First-principles data

Compound; Case; Method; Mean distance from P to 4 Ge neighbours (for the defect's P, 64-site cell, one k-point) [Å]
α-germanium; substitutional P, tetrahedral Td configuration in the +1 charge state, lattice fixed at experimental values; RPBE; 2.419